Calculated properties

MFM capacitor at V = 0 (film: Pca21 HfO₂ (001), both electrodes: TiB₂ (0001) with B termination), 8 cation planes thick, AlB2-type TiB2 strained to fit the film, abrupt single-domain model, polarization counted from cubic fluorite, at the interface that the polarization points away from; r²SCAN+rVV10 (remark: not checked against measurements); areal density of contacts from the film's O to the electrode's B 11.5 per nm²; shortest length of contacts from the film's O to the electrode's B 1.46 Å; mean length of contacts from the film's O to the electrode's B 1.50 Å; areal density of contacts from the film's Hf to the electrode's B 19.1 per nm²; shortest length of contacts from the film's Hf to the electrode's B 2.67 Å; mean length of contacts from the film's Hf to the electrode's B 2.88 Å